* C13H10ClNO in P-1, No. 2: r²SCAN+rVV10 average QTAIM atomic volume of C 10.1 Å3, average QTAIM atomic volume of H 5.7 Å3, average QTAIM atomic volume of O 17.8 Å3, average QTAIM atomic volume of N 13.5 Å3, average QTAIM atomic volume of Cl 30.2 Å3
* TlFeF4 in C2/c, No. 15: r²SCAN+U B/G ratio 2.07, speed of longitudinal sound waves 3.15 km s⁻¹, shear sound velocity 1.71 km s⁻¹, v_m 1.91 km s⁻¹, Debye temperature (Θ_D) 230 K, minimum lattice contribution to the thermal conductivity 0.60 W m⁻¹ K⁻¹